DFT results

When a 2D slab of B2PN (-0.8% uniaxial strain along a shortest lattice vector) is calculated with DFT (PBEsol), the electron affinity is 3.21 eV.
When a 2D slab of SnGeSe2 (+1% biaxial strain in its plane) is calculated with DFT (PBEsol) (remark: doubtful), the electron affinity is 3.75 eV.
We ran DFT (PBE) on a sheet of MoSe2 (+2% uniaxial strain in its plane, at right angles to a shortest lattice vector) and found that its electron affinity is 4.00 eV.
We ran DFT (PBE) on a 2D slab of VCrCl6 (+1% uniaxial strain in its plane, at right angles to a shortest lattice vector) and found that its electron affinity is 5.72 eV.